When the Ta2Pd4Au3(001) surface (C2/m, monoclinic) (16.3-Å-thick slab) is calculated with MS1 (remark: doubtful: it includes the strain energy of another functional's geometry), the specific surface energy is 1.77 J m-2.

When the AgInSn3(110) surface (C2/m, monoclinic) (12.7-Å-thick slab) is calculated with r²SCAN, the mean nearest-neighbour distance is 2.872 angstrom, the film thickness (nucleus to nucleus) is 11.27 angstrom and the shortest interatomic distance is 2.796 angstrom.

We ran r2SCAN+rVV10 on a Si atom occupying a Sb lattice site (Si_Sb) in In3SbS6 (P2_1/m, monoclinic) (1 out of 4) and found that its substitution energy E_sub is 0.61 eV.

We ran r²SCAN on the (001) surface of Mg3WN3 (Cmcm) (6.6 Å film) and found that its specific surface energy is 1.09 J m-2.

When the rhombohedral dysprosium oxyfluoride(0001) surface (6.3-Å-thick slab) is calculated with PBEsol, the work function φ is 4.52 eV.

When a Ge atom occupying a Sb lattice site (Ge_Sb) in La2CuSbS5 (Ima2, orthorhombic) (1 out of 4) is calculated with r²SCAN, the lattice parameter along the a axis is 13.28 angstrom, the length of lattice vector b is 7.582 angstrom, the lattice parameter c is 7.699 angstrom, the doped-site bond distance d_avg, averaged over the 4 nearest neighbours is 2.568 angstrom and the volumetric strain based on volume per atom is -0.576 %.

We ran HSE03 on Ca2PdIn8 (P4/mmm) and found that its D(E) averaged from about 0.4 eV below to about 0.4 eV above E_F is 0.407 states/eV per atom, its arithmetic mean of the Voigt and Reuss shear moduli is 22.41 GPa, its Young's modulus E in the Hill approximation is 57.94 GPa, its single-crystal elastic constant C11 is 72.35 GPa, its single-crystal elastic constant C12 is 31.14 GPa and its single-crystal elastic constant C13 is 35.14 GPa.

When a (101) film of RhAuIn4 (about 7 Å thick ({111} on the underlying cubic axes), with Tl for the outermost In) is calculated with PBEsol, the mean nearest-neighbour distance is 2.722 angstrom, the thickness d from the bottommost to the topmost atom is 6.109 angstrom and the distance from a substituted site to the nearest host atom in the film is 2.774 angstrom.

We ran HSEsol on the Sc2CuS(001) surface (Cmcm, orthorhombic) (11.2-Å-thick slab) (remark: doubtful: it includes the strain energy of another functional's geometry) and found that its specific surface energy is 1.38 J m-2.

We ran mBEEF on rhenium dioxide trifluoride (ReO2F3) (P2_1/c, monoclinic) and found that its theoretical largest energy gap near the Fermi level is 3.936 eV and its theoretical energy gap between occupied and unoccupied states is 3.936 eV.

When a Se atom occupying a P lattice site (Se_P) in LaYP2 (R-3m, rhombohedral) (Se doping level: 25%) is calculated with r²SCAN, the D(E) averaged from about 0.4 eV below to about 0.4 eV above E_F is 0.245 states/eV per atom.

When BaSrIr2 (Pmc2_1, orthorhombic) is calculated with PET-OMat-S (machine-learned potential), the arithmetic mean of the Voigt and Reuss shear moduli is 19.17 GPa, the Young's modulus E in the Hill approximation is 51.43 GPa, the Γ-point frequency of the computational cell's topmost phonon branch is 250.3 1/cm, the enthalpy of mixing ΔH_mix from the Pnma end members BaIr and SrIr is 11.80 meV per atom, the isotropic Poisson ratio (VRH) is 0.342 and the longitudinal sound velocity v_l (polycrystalline) is 3.079 km/s.

When Rb2K4SbBi (P-6m2, hexagonal) is calculated with r²SCAN, the theoretical largest energy gap near the Fermi level is 0.416 eV and the theoretical energy gap between occupied and unoccupied states is 0.416 eV.

When a neutral Al interstitial in Ni6AlTe2 (Cm) (36-atom cell) is calculated with N12 (remark: doubtful: a label or description may not fit the structure that was computed), the D(E) averaged from about 0.4 eV below to about 0.4 eV above E_F is 0.659 states/eV per atom.

Measurements on ZnSe (F-43m) find a surface energy of 0.6 J/m² ((110) face, fracture energy, fracture experiments). When a (010) slab of zinc selenide (ZnSe) (Pmmn, orthorhombic) (6.1-Å-thick slab) is calculated with mBEEF (remark: doubtful: it includes the strain energy of another functional's geometry), the specific surface energy is 0.22 J m-2.

When ZrSiP2 (P1, triclinic) is calculated with r2SCAN+SOC, the D(E) averaged from about 0.4 eV below to about 0.4 eV above E_F is 0.075 states/eV per atom.